Relaxed structures from a DFT study of an As vacancy near the interface of Al2O3 on cation-terminated In0.5Ga0.5As(001)

They can include metastable forms and reference structures, such as a clean host or a free molecule. Learned potentials proposed many of the starting structures, and made any amorphous part.

A periodic cell (Al58As47Ga28H2In28O98, net moment 1 μB), relaxed in r2SCAN:
261
Lattice="11.849 0 0 0 11.7451 0 0.4268 0.5867 31.418" pbc="T T T"
In 6.534 5.631 0.018
In 0.474 0.121 0.055
Ga 9.105 3.143 0.103
O 7.878 10.595 0.135
Ga 2.669 3.326 0.248
In 11.446 6.595 0.273
In 6.137 0.065 0.459
Ga 2.91 9.174 0.846
Ga 8.98 9.275 0.848
As 4.383 4.757 1.514
As 7.647 1.823 1.652
As 10.254 4.721 1.666
As 7.528 7.477 1.742
As 1.677 1.68 1.825
As 1.547 7.481 1.827
As 10.548 10.792 1.875
As 4.416 10.639 2.001
In 0.041 3.224 3.125
In 5.918 3.276 3.072
Ga 9.015 0.375 3.214
Ga 3.099 6.095 3.184
Ga 8.874 6.086 3.243
In 5.989 8.97 3.28
In 0.072 9.125 3.31
Ga 2.997 0.356 3.393
As 1.677 4.655 4.627
As 7.623 10.556 4.613
As 4.449 1.813 4.712
As 10.293 1.85 4.709
As 7.507 4.642 4.688
As 4.319 7.601 4.726
As 10.282 7.59 4.67
As 1.67 10.558 4.789
In 6.02 0.255 6.125
Ga 3.022 3.237 6.147
In 11.924 6.141 6.112
Ga 8.937 9.092 6.125
In 11.867 0.319 6.158
Ga 8.903 3.239 6.178
In 5.954 6.143 6.166
Ga 3.005 9.084 6.221
As 7.566 1.744 7.636
As 1.645 1.78 7.606
As 4.358 4.687 7.642
As 10.296 4.705 7.605
As 1.62 7.613 7.646
As 7.548 7.651 7.601
As 4.394 10.563 7.618
As 10.276 10.565 7.609
Ga 3.002 0.291 9.044
Ga 8.922 6.18 9.047
Ga 8.924 0.277 9.097
In 5.957 3.211 9.104
In 11.881 3.228 9.087
Ga 2.992 6.147 9.097
In 5.951 9.088 9.112
In 11.851 9.092 9.094
As 4.367 1.706 10.543
As 7.552 4.736 10.53
As 1.603 10.608 10.513
As 10.292 1.755 10.562
As 1.624 4.695 10.565
As 4.341 7.609 10.568
As 10.26 7.607 10.557
As 7.55 10.561 10.562
Ga 3.012 3.195 11.962
Ga 8.916 3.265 11.978
In 11.897 6.185 12.039
Ga 2.929 9.101 11.952
Ga 8.881 9.066 12.017
In 5.994 0.301 12.06
In 11.865 0.276 12.061
In 5.955 6.169 12.067
As 4.38 4.581 13.437
As 4.32 10.523 13.395
As 1.655 1.784 13.516
As 7.596 1.837 13.481
As 10.27 4.73 13.51
As 1.512 7.775 13.485
As 10.215 10.544 13.471
As 7.564 7.611 13.55
Ga 8.911 0.31 14.91
In 11.626 2.986 14.874
In 5.896 9.117 14.917
Ga 3.005 11.954 14.887
In 5.958 3.215 14.999
In 2.719 5.937 15.009
In 11.623 9.017 15.047
Ga 8.987 6.199 15.089
As 1.588 10.491 16.288
As 7.35 10.802 16.308
As 4.431 1.569 16.359
As 4.489 7.45 16.402
As 7.671 4.538 16.501
As 10.39 1.467 16.594
As 10.354 7.462 16.718
Ga 8.738 9.15 17.435
Ga 2.914 8.838 17.564
Ga 3.102 3.078 17.716
In 6.49 6.452 17.785
Ga 8.893 2.826 18.005
In 0.62 0.348 18.103
O 1.655 7.414 18.226
In 6.068 0.432 18.306
Ga 2.112 5.5 18.29
O 7.384 8.197 18.39
O 1.662 2.135 18.574
O 7.86 1.512 18.934
O 4.489 3.289 19.005
H 9.647 3.715 19.026
O 3.1 9.895 18.998
O 8.794 10.186 19.097
O 4.34 0.689 19.622
O 3.53 5.936 19.553
Al 0.927 8.163 19.641
O 0.977 4.684 19.701
O 5.86 10.342 19.724
O 6.199 5.835 19.816
O 11.389 9.212 19.781
Al 7.293 9.334 19.756
Al 4.8 4.765 19.853
O 11.731 11.696 20
Al 1.244 2.957 20.07
Al 10.225 10.639 20.1
Al 4.118 10.738 20.112
Al 4.438 2.193 20.621
O 11.859 7.028 20.683
Al 8.068 1.467 20.75
O 11.551 2.536 20.793
O 2.277 8.242 20.848
O 6.332 2.178 20.942
Al 3.215 6.813 21.037
O 9.649 0.535 21.099
O 2.691 2.924 21.097
Al 0.552 5.499 21.211
O 7.269 8.241 21.2
O 4.857 4.011 21.443
Al 6.318 6.729 21.377
Al 10.956 8.407 21.442
O 8.619 3.103 21.508
O 9.598 9.65 21.481
Al 11.491 0.85 21.625
O 3.25 10.582 21.759
Al 10.354 3.284 21.92
O 7.426 11.917 21.936
Al 6.797 3.674 21.951
O 2.225 5.638 21.968
O 4.663 6.94 21.978
O 4.366 1.152 22.211
O 11.017 4.92 22.17
Al 2.183 9.234 22.345
O 1.318 0.925 22.377
O 7.016 5.44 22.378
Al 3.15 4.065 22.457
O 9.878 7.428 22.503
Al 8.487 8.607 22.54
O 0.373 9.111 22.51
Al 6.055 1.066 22.629
Al 9.052 11.482 22.795
Al 2.92 12.039 22.839
O 10.923 11.476 23.047
O 11.082 2.333 23.228
O 6.581 2.688 23.393
Al 10.337 6.026 23.447
O 1.664 3.754 23.603
O 2.9 8.09 23.557
O 4.211 4.761 23.722
O 8.582 9.99 23.72
Al 1.118 2.057 23.785
Al 3.839 6.562 23.838
Al 11.888 10.276 23.827
O 8.902 1.175 23.942
O 7.614 7.709 23.855
O 1.879 10.373 24.021
Al 7.349 5.999 24.057
O 9.022 5.186 24.235
O 2.849 1.289 24.359
O 11.796 6.365 24.408
O 6.238 12.192 24.393
Al 7.401 1.76 24.619
Al 1.224 5.113 24.723
O 5.311 6.819 24.754
Al 10.375 1.676 24.881
Al 2.454 8.989 25.028
Al 8.205 8.952 25.13
O 12.148 1.447 25.222
Al 5.11 4.65 25.25
O 2.66 5.967 25.245
O 11.074 9.575 25.223
O 6.868 4.801 25.259
O 6.394 9.551 25.419
O 9.509 7.585 25.561
Al 8.602 4.141 25.708
Al 11.443 7.785 25.681
O 10.297 3.359 25.765
Al 3.738 1.469 25.885
Al 5.436 8.165 25.908
Al 6.12 11.229 25.873
O 4.683 3.027 25.971
O 7.886 2.526 26.078
O 1.294 8.329 26.156
O 3.764 8.778 26.167
O 9.796 0.504 26.272
O 1.083 4.312 26.304
O 4.614 11.814 26.553
O 8.635 9.713 26.715
Al 10.33 10.514 26.695
Al 0.782 1.058 26.84
O 4.576 5.362 26.9
Al 2.663 5.119 27.018
O 11.192 6.585 27.036
O 2.436 1.505 27.125
Al 11.463 3.675 27.085
Al 9.426 6.661 27.058
O 6.629 7.472 27.08
O 12.138 11.183 27.057
O 6.986 12.064 27.217
O 8.792 5.04 27.254
Al 8.506 1.275 27.369
Al 2.634 8.121 27.552
Al 4.899 3.669 27.739
O 11.589 2.08 27.865
O 1.96 6.477 27.964
Al 7.672 8.838 28.045
Al 5.646 6.334 28.116
O 3.144 3.826 28.21
O 10.86 9.458 28.212
Al 12.153 6.223 28.44
O 4.211 7.585 28.353
O 6.098 9.709 28.447
Al 5.446 12.122 28.361
O 4.948 2.106 28.485
O 8.868 2.667 28.541
O 6.321 4.615 28.458
O 8.905 7.463 28.474
Al 0.394 10.43 28.618
Al 8.065 4.221 28.716
O 11.788 4.511 28.678
O 1.994 9.537 28.66
Al 3.113 1.969 28.764
O 9.261 12.05 28.824
Al 10.572 1.436 29.22
O 3.74 11.913 29.151
Al 5.214 8.567 29.42
Al 10.029 8.48 29.465
O 8.472 9.502 29.53
O 6.191 7.106 29.742
O 11.474 7.194 29.675
Al 3.047 10.479 29.749
O 11.771 11.789 29.71
Al 8.095 11.16 29.791
O 6.54 12.031 29.834
O 1.745 2.149 29.915
Al 0.658 3.551 30.021
O 8.348 4.754 30.431
O 10.913 2.694 30.569
O 4.19 9.374 30.574
H 4.134 3.259 30.698
O 1.502 4.673 31.067
O 10.473 8.803 31.191
O 2.14 10.777 31.226

A periodic cell (Al58As47Ga28H2In28O98, charge -1), relaxed in r2SCAN:
261
Lattice="11.849 0 0 0 11.7451 0 0.4268 0.5867 31.418" pbc="T T T"
In 6.508 5.631 0.026
In 0.464 0.125 0.062
Ga 9.085 3.143 0.103
O 7.856 10.589 0.138
Ga 2.663 3.316 0.261
In 11.421 6.589 0.276
In 6.116 0.055 0.472
Ga 2.887 9.163 0.842
Ga 8.955 9.266 0.857
As 4.371 4.73 1.533
As 7.637 1.807 1.66
As 10.236 4.705 1.67
As 1.667 1.664 1.832
As 1.531 7.461 1.827
As 7.511 7.46 1.754
As 10.536 10.768 1.885
As 4.4 10.61 2.008
In 5.899 3.241 3.102
In 11.863 3.192 3.136
Ga 8.999 0.342 3.233
Ga 3.067 6.058 3.207
Ga 8.851 6.056 3.26
In 5.965 8.938 3.301
In 0.049 9.09 3.331
Ga 2.975 0.315 3.406
As 1.646 4.602 4.649
As 7.607 10.513 4.631
As 4.429 1.758 4.731
As 10.28 1.811 4.728
As 7.491 4.606 4.709
As 10.263 7.541 4.69
As 4.301 7.557 4.74
As 1.655 10.513 4.808
In 5.994 0.191 6.161
In 11.849 0.27 6.189
Ga 2.988 3.161 6.178
Ga 8.883 3.19 6.207
In 5.922 6.09 6.199
In 11.882 6.073 6.153
Ga 8.911 9.034 6.155
Ga 2.983 9.024 6.25
As 7.519 7.59 7.635
As 10.263 10.501 7.624
As 1.63 1.693 7.664
As 7.55 1.685 7.652
As 4.321 4.616 7.651
As 10.259 4.639 7.662
As 1.606 7.531 7.659
As 4.384 10.482 7.657
Ga 2.991 0.178 9.123
Ga 8.91 0.21 9.119
In 5.926 3.145 9.113
In 11.861 3.156 9.146
Ga 2.945 6.04 9.137
Ga 8.862 6.109 9.117
In 11.842 9.016 9.104
In 5.92 8.998 9.184
As 4.359 1.649 10.57
As 10.268 1.662 10.594
As 1.594 4.616 10.634
As 7.455 4.665 10.589
As 4.321 7.462 10.61
As 10.243 7.553 10.565
As 1.625 10.423 10.577
As 7.537 10.498 10.589
Ga 2.996 3.087 12.044
Ga 8.863 3.19 11.99
Ga 8.872 8.999 12.044
In 11.896 11.912 12.049
In 5.974 0.232 12.088
In 11.81 6.107 12.095
Ga 2.913 8.863 12.079
In 5.845 6.038 12.226
As 4.331 10.387 13.381
As 1.62 1.663 13.498
As 7.549 1.788 13.518
As 10.197 4.596 13.491
As 10.29 10.434 13.472
As 7.546 7.539 13.555
As 4.174 4.524 13.672
As 1.539 7.456 13.687
Ga 9.098 0.362 14.835
Ga 2.961 11.813 14.801
In 0.216 3.418 14.946
In 5.913 9.049 14.967
In 5.925 3.196 15.101
Ga 2.162 5.345 15.07
Ga 8.968 6.101 15.052
In 11.679 8.895 15.11
As 7.671 10.621 16.137
As 4.645 1.194 16.282
As 4.375 7.402 16.263
As 1.544 10.529 16.307
As 10.475 1.743 16.416
As 7.605 4.58 16.566
As 10.389 7.279 16.726
Ga 2.98 8.944 17.51
Ga 8.844 9.002 17.486
In 6.342 6.571 17.735
In 2.03 5.661 17.858
In 0.383 0.465 17.971
Ga 8.947 2.917 17.956
In 6.527 11.952 18.049
Ga 3.495 1.906 18.169
O 1.596 7.752 18.159
O 7.375 8.233 18.427
O 1.686 2.069 18.576
O 7.968 1.537 18.904
O 4.451 3.277 19.004
H 9.708 3.758 19.014
O 3.319 9.935 18.956
O 8.797 10.218 19.079
O 3.509 5.979 19.485
O 4.089 0.843 19.643
O 0.959 4.679 19.635
Al 0.91 8.276 19.639
O 5.96 10.572 19.716
Al 4.752 4.79 19.778
O 6.164 5.86 19.778
O 11.335 9.261 19.807
Al 7.301 9.395 19.763
O 11.716 11.722 19.943
Al 1.275 2.993 20.027
Al 10.207 10.685 20.099
Al 4.161 10.862 20.092
Al 8.09 1.498 20.725
Al 4.47 2.289 20.706
O 11.867 7.083 20.651
O 11.583 2.546 20.774
O 2.281 8.313 20.821
O 6.353 2.198 20.922
Al 3.201 6.855 20.956
O 9.664 0.569 21.089
O 2.69 2.97 21.117
Al 0.553 5.528 21.113
O 7.221 8.298 21.205
Al 6.287 6.753 21.328
O 4.871 4.055 21.406
Al 10.943 8.445 21.438
O 8.64 3.136 21.479
O 9.565 9.7 21.492
Al 11.519 0.862 21.567
O 3.28 10.633 21.748
Al 10.382 3.309 21.884
Al 6.822 3.712 21.912
O 2.211 5.691 21.918
O 4.634 6.978 21.947
O 7.455 11.946 21.929
O 11.03 4.956 22.113
O 4.41 1.171 22.211
O 7.025 5.484 22.339
Al 2.199 9.281 22.324
O 1.326 0.952 22.361
Al 3.119 4.14 22.44
O 9.861 7.459 22.485
Al 8.463 8.644 22.538
O 0.377 9.146 22.498
Al 6.097 1.094 22.622
Al 9.073 11.503 22.782
Al 2.934 12.085 22.824
O 10.941 11.513 23.022
O 11.092 2.397 23.229
O 6.615 2.728 23.364
Al 10.358 6.045 23.396
O 2.899 8.14 23.545
O 1.659 3.803 23.596
O 4.207 4.813 23.687
O 8.579 10.023 23.728
Al 1.111 2.101 23.757
Al 3.837 6.614 23.784
Al 11.897 10.313 23.814
O 8.923 1.204 23.933
O 7.606 7.74 23.858
Al 7.39 6.02 24.013
O 1.883 10.416 24.012
O 9.045 5.212 24.206
O 2.858 1.341 24.336
O 6.265 0.488 24.385
O 11.788 6.4 24.393
Al 7.425 1.804 24.6
Al 1.219 5.153 24.714
O 5.278 6.852 24.753
Al 10.386 1.721 24.868
Al 2.451 9.027 25.017
Al 8.201 8.983 25.13
O 12.158 1.479 25.206
Al 5.104 4.743 25.227
O 6.875 4.853 25.229
O 2.659 6 25.23
O 11.075 9.613 25.209
O 6.388 9.588 25.418
O 9.504 7.624 25.562
Al 8.607 4.18 25.695
Al 11.437 7.817 25.666
O 10.299 3.395 25.765
Al 3.744 1.526 25.864
O 4.68 3.094 25.944
Al 5.427 8.199 25.901
Al 6.127 11.272 25.863
O 7.888 2.567 26.065
O 1.29 8.362 26.143
O 3.758 8.824 26.162
O 9.8 0.542 26.27
O 1.078 4.352 26.298
O 4.621 11.868 26.532
O 8.634 9.751 26.711
Al 10.331 10.548 26.684
Al 0.789 1.09 26.824
O 4.574 5.411 26.896
Al 2.663 5.158 27.001
O 11.192 6.615 27.027
O 12.142 11.216 27.048
O 2.441 1.544 27.108
Al 11.467 3.705 27.083
Al 9.426 6.695 27.053
O 6.625 7.51 27.075
O 8.786 5.077 27.242
O 6.989 12.099 27.216
Al 8.509 1.312 27.363
Al 2.635 8.157 27.541
Al 4.897 3.71 27.714
O 11.593 2.106 27.855
O 1.96 6.513 27.953
Al 7.673 8.873 28.04
Al 5.643 6.37 28.111
O 3.144 3.864 28.194
O 10.864 9.485 28.202
O 4.211 7.624 28.344
O 6.319 4.649 28.442
Al 12.155 6.252 28.431
Al 5.448 12.166 28.355
O 4.946 2.145 28.461
O 8.863 2.705 28.524
O 8.902 7.492 28.47
O 6.103 9.738 28.455
O 2 9.571 28.649
Al 0.4 10.455 28.606
Al 8.06 4.253 28.707
O 11.79 4.539 28.677
Al 3.111 2.009 28.752
O 9.258 12.088 28.828
O 3.744 11.946 29.141
Al 10.585 1.453 29.214
Al 5.215 8.594 29.42
Al 10.03 8.508 29.459
O 8.482 9.539 29.515
O 6.18 7.125 29.746
O 11.479 7.222 29.668
Al 3.053 10.51 29.745
O 11.773 11.806 29.705
Al 8.091 11.191 29.791
O 6.537 12.068 29.834
O 1.737 2.167 29.898
Al 0.654 3.569 30.02
O 8.332 4.764 30.429
O 10.907 2.709 30.56
O 4.186 9.397 30.57
H 4.111 3.245 30.691
O 1.5 4.676 31.077
O 10.449 8.8 31.194
O 2.135 10.787 31.219

A periodic cell (Al58As47Ga28H2In28O98, charge -3), relaxed in r2SCAN:
261
Lattice="11.849 0 0 0 11.7451 0 0.4268 0.5867 31.418" pbc="T T T"
In 0.456 0.112 0.052
Ga 9.182 3.118 0.078
O 7.885 10.588 0.131
In 11.398 6.543 0.333
Ga 2.657 3.464 0.417
In 6.146 0.048 0.463
Ga 2.881 9.105 0.817
Ga 8.912 9.221 0.931
As 7.588 1.882 1.636
As 10.184 4.7 1.73
As 4.16 5.014 1.661
As 7.362 7.51 1.738
As 1.616 1.682 1.839
As 1.442 7.515 1.894
As 10.479 10.81 1.88
As 4.376 10.606 1.975
In 5.784 3.407 2.971
Ga 8.905 0.376 3.214
In 11.818 3.202 3.177
Ga 8.732 6.15 3.228
In 5.951 8.975 3.339
In 11.827 9.168 3.347
Ga 2.945 0.334 3.382
Ga 2.839 6.055 3.363
As 4.39 1.834 4.686
As 10.204 1.821 4.742
As 7.42 4.64 4.689
As 10.192 7.593 4.702
As 7.536 10.583 4.696
As 1.481 4.61 4.814
As 4.214 7.611 4.767
As 1.623 10.552 4.83
In 5.918 0.283 6.16
In 11.797 0.302 6.185
Ga 2.94 3.173 6.196
Ga 8.81 3.227 6.194
In 5.852 6.128 6.174
In 11.75 6.136 6.227
Ga 8.846 9.079 6.165
Ga 2.943 9.061 6.279
As 7.463 7.606 7.649
As 10.222 10.53 7.648
As 1.581 1.712 7.69
As 7.495 1.728 7.683
As 4.28 4.643 7.67
As 10.163 4.665 7.709
As 1.552 7.566 7.698
As 4.336 10.541 7.679
Ga 2.942 0.211 9.138
Ga 8.87 0.245 9.122
In 5.883 3.188 9.139
In 11.82 3.198 9.143
Ga 2.903 6.066 9.148
Ga 8.79 6.136 9.145
In 11.795 9.051 9.132
In 5.871 9.032 9.171
As 4.315 1.676 10.595
As 10.239 1.696 10.608
As 7.424 4.683 10.637
As 4.28 7.5 10.627
As 10.208 7.561 10.593
As 1.579 10.47 10.603
As 7.501 10.515 10.596
As 1.565 4.631 10.662
Ga 8.86 3.22 12.016
Ga 8.839 9.017 12.043
In 5.942 0.255 12.084
Ga 2.96 3.097 12.079
In 11.794 6.125 12.124
Ga 2.858 8.908 12.071
In 11.87 11.969 12.074
In 5.814 6.063 12.22
As 4.295 10.411 13.387
As 7.549 1.782 13.523
As 10.215 4.591 13.544
As 10.252 10.465 13.469
As 1.575 1.702 13.573
As 7.526 7.545 13.564
As 4.196 4.526 13.668
As 1.519 7.517 13.683
Ga 2.925 11.815 14.823
Ga 9.058 0.349 14.852
In 5.881 9.051 14.94
In 5.939 3.195 15.068
In 12.044 3.442 15.106
Ga 8.966 6.113 15.053
In 11.633 8.916 15.072
In 2.268 5.433 15.424
As 7.628 10.608 16.151
As 4.636 1.209 16.277
As 4.381 7.405 16.301
As 1.508 10.503 16.337
As 10.439 1.698 16.451
As 7.606 4.567 16.567
As 10.379 7.302 16.73
Ga 2.943 8.904 17.522
Ga 8.829 9.006 17.486
In 6.36 6.544 17.744
In 0.374 0.457 18.004
Ga 8.935 2.903 17.966
In 6.496 11.958 18.047
Ga 3.495 1.916 18.162
Ga 2.09 5.721 18.162
O 1.622 7.615 18.229
O 7.359 8.228 18.429
O 1.69 2.068 18.581
O 7.953 1.52 18.91
O 4.45 3.275 19.025
H 9.68 3.753 19.03
O 3.276 9.908 18.964
O 8.796 10.203 19.103
O 3.502 5.979 19.529
O 4.079 0.833 19.635
O 1.026 4.722 19.614
Al 0.905 8.249 19.658
O 5.933 10.549 19.709
Al 4.755 4.782 19.802
O 6.152 5.864 19.794
O 11.332 9.243 19.809
Al 7.289 9.389 19.764
Al 1.299 3.009 20.017
O 11.73 11.706 19.982
Al 10.212 10.683 20.117
Al 4.141 10.848 20.08
Al 8.091 1.475 20.723
Al 4.466 2.272 20.713
O 11.594 2.567 20.732
O 11.862 7.067 20.67
O 2.278 8.296 20.831
O 6.352 2.18 20.919
Al 3.225 6.865 21.021
O 9.667 0.562 21.087
O 2.698 2.99 21.13
Al 0.585 5.525 21.124
O 7.24 8.289 21.204
O 4.88 4.044 21.429
Al 6.304 6.748 21.351
Al 10.936 8.433 21.444
O 8.644 3.117 21.472
O 9.574 9.7 21.523
Al 11.519 0.887 21.594
O 3.281 10.614 21.733
Al 10.388 3.303 21.86
Al 6.831 3.681 21.916
O 2.222 5.684 21.932
O 7.453 11.907 21.905
O 4.668 7.001 21.982
O 11.061 4.937 22.097
O 4.414 1.139 22.197
O 1.348 0.954 22.342
O 7.056 5.451 22.319
Al 2.186 9.28 22.315
Al 3.155 4.156 22.471
O 9.866 7.435 22.487
O 0.369 9.132 22.492
Al 6.101 1.055 22.615
Al 8.462 8.621 22.556
Al 9.062 11.457 22.785
Al 2.936 12.055 22.824
O 10.93 11.501 23.031
O 11.119 2.341 23.164
O 6.621 2.686 23.358
Al 10.409 6.026 23.388
O 2.87 8.135 23.541
O 1.695 3.796 23.618
O 4.24 4.868 23.71
Al 1.16 2.087 23.75
O 7.588 7.682 23.836
O 8.541 9.98 23.752
Al 11.88 10.297 23.805
O 8.927 1.179 23.903
Al 3.849 6.659 23.9
Al 7.499 5.959 23.978
O 1.869 10.449 23.95
O 9.11 5.126 24.137
O 2.894 1.337 24.32
O 11.832 6.364 24.385
O 6.283 12.176 24.359
Al 7.429 1.759 24.597
Al 10.423 1.65 24.826
Al 1.259 5.129 24.762
O 5.198 6.896 24.959
Al 2.426 9.089 24.979
O 0.347 1.414 25.162
O 6.927 4.847 25.198
Al 8.131 8.905 25.161
O 11.089 9.565 25.189
Al 5.149 4.796 25.262
O 2.688 5.984 25.3
O 9.529 7.542 25.524
O 6.362 9.514 25.5
Al 8.686 4.117 25.642
O 10.373 3.328 25.703
Al 11.455 7.778 25.654
Al 6.13 11.218 25.847
Al 3.784 1.53 25.855
O 4.732 3.09 25.926
O 7.935 2.528 26.039
O 1.299 8.335 26.086
O 3.698 9.05 26.112
Al 5.325 8.216 26.21
O 9.839 12.205 26.202
O 1.119 4.325 26.326
O 4.656 11.876 26.515
O 8.679 9.677 26.704
Al 10.357 10.481 26.683
Al 0.832 1.044 26.795
O 4.671 5.351 26.973
O 11.254 6.618 27.042
O 12.174 11.168 27.018
O 2.478 1.523 27.085
Al 11.495 3.665 27.086
Al 2.72 5.147 27.065
Al 9.479 6.663 27.056
O 6.813 7.436 27.059
O 8.932 5.009 27.161
O 7.023 12.053 27.169
Al 8.574 1.2 27.308
Al 2.627 8.202 27.454
Al 4.98 3.656 27.716
O 11.652 2.058 27.815
O 2.028 6.538 27.987
O 4.37 7.727 27.96
Al 5.89 6.24 28.067
Al 7.751 8.805 28.058
O 3.208 3.826 28.197
O 10.892 9.445 28.208
O 6.521 4.508 28.348
Al 5.487 12.133 28.344
O 9.072 2.576 28.395
O 6.165 9.651 28.432
O 4.984 2.103 28.47
Al 12.206 6.238 28.466
O 8.982 7.436 28.491
Al 8.277 4.127 28.613
O 2.01 9.55 28.61
Al 0.416 10.436 28.599
Al 3.146 1.975 28.746
O 11.852 4.509 28.67
O 9.301 11.987 28.778
O 3.787 11.89 29.108
Al 10.591 1.438 29.163
Al 5.229 8.492 29.347
Al 10.076 8.466 29.506
O 8.522 9.485 29.529
O 6.079 6.984 29.689
O 11.546 7.225 29.701
Al 3.073 10.466 29.718
O 11.8 11.787 29.673
Al 8.135 11.139 29.795
O 6.582 12.022 29.801
O 1.791 2.139 29.886
Al 0.704 3.534 30.033
O 8.804 4.661 30.169
O 4.147 9.266 30.487
O 10.994 2.62 30.557
H 4.096 3.366 30.838
O 1.473 4.69 31.088
O 10.431 8.758 31.25
O 2.159 10.769 31.184
In 6.988 5.852 31.401
